1. Tl$_3$NbTe$_4$ (space group I$\bar{4}$3m): r²SCAN+rVV10 volume per atom 35 Å3/atom
2. Ra$_2$TaMoO$_6$ (space group Fm$\bar{3}$m): r²SCAN+U ρ$_{calc}$ 9.50 g/cm^3, energy relative to the most stable decomposition products -76 meV/atom
3. Li$_2$CuN (space group P$\bar{3}$m1): r²SCAN+rVV10 ρ$_{calc}$ 3.60 g/cm^3, energy relative to the most stable decomposition products 28 meV/atom, atomization energy per atom 3.39 eV atom⁻¹
4. Cs$_2$MnGeCl$_6$ (space group Fm$\bar{3}$m): r2SCAN heat of formation -1.7 eV atom⁻¹
5. Cs2CdI4 (space group P4/nbm): r²SCAN+rVV10 ρ$_{calc}$ 4.61 g/cm^3, energy relative to the most stable decomposition products 37 meV/atom, atomization energy per atom 2.56 eV atom⁻¹
6. Ag$_2$RuVO$_6$ (space group R$\bar{3}$): the learned potential PET-OMATPES, at its own relaxed structure and not DFT's volume after relaxation with a machine learning potential 12.23 Å3/atom, ML-potential energy of formation for structures optimised with the same potential -1.267 eV atom⁻¹, ML-potential decomposition energy (negative if stable, all structures relaxed with the same potential) 27 meV/atom
7. lithium monoboride (LiB) (space group P$\bar{4}$2m): r2SCAN ρ$_{calc}$ 1.53 g/cm^3, energy relative to the most stable decomposition products 346 meV/atom, atomization energy per atom 3.78 eV atom⁻¹, density of states at the Fermi level 0.11 per eV per atom
8. KCuMnS$_3$ (space group Cmcm): PBE computed E$_g$ 0.0 eV
9. Ba$_3$NiFe$_2$O$_9$ (space group P6$_3$/mmc): r2SCAN volume per atom 13 Å3/atom
10. YNiSnH (space group Pnma): PBE heat of formation -0.6 eV atom⁻¹
11. CoMnFe2O6 (space group R3): r²SCAN+U computed E$_g$ 1.0 eV
12. Cd$_2$CoO$_4$ (space group Fddd): r²SCAN+U net spin moment 0.0 μB/atom
13. Rb$_4$V$_2$O$_7$ (space group C2/m): r2SCAN computed E$_g$ 4.0 eV
14. KCr$_2$SbO$_6$ (space group P6$_3$/mcm): r2SCAN volume per atom 16 Å3/atom
15. K3As (space group P63/mmc): GW (G0W0@r²SCAN) computed E$_g$ 1.0 eV
16. GdNi$_4$B (space group P6/mmm): r2SCAN net spin moment 1.2 μB/atom; vs experimental value: saturation moment per atom 1.17 μB